* kyawthuite (bismuth antimonate), gap: G0W0: r2SCAN+rVV10 with the gap of G0W0@r2SCAN, with independent particles maximum principal long-wavelength index of refraction 2.17, Wemple–DiDomenico oscillator energy 8.9 eV
* TiNb2 (space group P21/m), (310) surface: r2SCAN+rVV10 vacuum work function 4.1 eV